DFT results

We ran r2SCAN+rVV10//rev-vdW-DF2 on the cleavage of adsorbed CHC into adsorbed C2 and one H adatom on the Si-terminated (021) face of TiSi₂ in the C49 structure (lattice constants ordered a < c < b) (remark: the same calculation in rev-vdW-DF2 missed its lab check) and found that its activation barrier relative to the adsorbed reactant is 1.29 eV.
When the reaction Al(N(CH3)2)2(CH3)* → Al(N(CH3)2)(CH3)* + N(CH3)2* on Al-terminated γ-TiAl(110) is calculated with rev-vdW-DF2 (remark: this method missed its lab check), the activation barrier relative to the adsorbed reactant is 0.77 eV and the TS energy vs. gas-phase reactant is -1.88 eV.
We ran rev-vdW-DF2 on the reaction iPr-dad* → CH3CH(CH3)NCHCHNC(CH3)CH3* + H* on Ni/Si-terminated NiSi(111) (iPr-dad: 1,4-diisopropyl-1,4-diazabutadiene) (remark: this method missed its lab check; the surface itself rearranges) and found that its activation barrier relative to the adsorbed reactant is 1.35 eV.
We ran r2SCAN+rVV10//rev-vdW-DF2 on the surface reaction CH₃CH₂OH_ads → CH₃CH₂O_ads + H_ads on Mo(110) with 5.3 × 10¹⁴ cm⁻² of preadsorbed Br (1.12 nm² cell) (remark: the same calculation in rev-vdW-DF2 missed its lab check on clean surfaces' barriers; the layer rearranges into a higher form than its reference, and a lower one may exist) and found that its activation barrier relative to the adsorbed reactant is 0.54 eV, its activation barrier for the back reaction starting from separately adsorbed products is 1.93 eV and its E_TS(covered) − E_TS(clean), both relative to the gas phase is 0.47 eV.
We ran r2SCAN+rVV10//rev-vdW-DF2 on the reaction Me-amd* → CH3CNCH3* + CH3N* on Al-terminated θ-CuAl2(001) (Me-amd: N,N'-dimethylacetamidinate) (remark: the same calculation in rev-vdW-DF2 missed its lab check) and found that its activation barrier relative to the adsorbed reactant is 0.50 eV.
We ran r2SCAN+rVV10//rev-vdW-DF2 on cleavage of hydrogen from surface-bound PH₂, with PH and H both staying adsorbed, on NiSi₂(111) terminated by silicon (remark: the same calculation in rev-vdW-DF2 missed its lab check) and found that its activation barrier relative to the adsorbed reactant is 0.88 eV.
When the reaction CH3CH* → CH3C* + H* on Si-terminated IrSi(011) (axes b < a < c) is calculated with r2SCAN+rVV10//rev-vdW-DF2 (remark: the same calculation in rev-vdW-DF2 missed its lab check), the activation barrier relative to the adsorbed reactant is 1.19 eV.
We ran optB88-vdW//rev-vdW-DF2 on O-O bond scission in adsorbed O₂ to give 2 O* on Rh(111) precovered by 11.9 O nm⁻² (1.01 nm² cell) (remark: the same calculation in rev-vdW-DF2 missed its lab check on clean surfaces' barriers) and found that its activation barrier relative to the adsorbed reactant is 0.37 eV, its activation barrier for the back reaction starting from separately adsorbed products is 1.82 eV and its E_TS(covered) − E_TS(clean), both relative to the gas phase is 1.68 eV.